La3CuO6 [Cmc2_1] | r2SCAN | B0 116 GPa
Sc4Au3Ga [R-3m] | r2SCAN | B0 108 GPa
TbOsB2 [Pnma] | r2SCAN | B0 216 GPa
La2Zn7Ge [P-4m2] | r2SCAN | B0 78 GPa
YPt5Ge2 [Immm] | r2SCAN | B0 176 GPa
Ca3NiIn3Sn2 [P-62m] | r2SCAN | B0 54 GPa
C7H8O [P2_1] | r²SCAN+rVV10 | B0 11 GPa
Sc2MgZrRh4 [R-3m] | r2SCAN | B0 152 GPa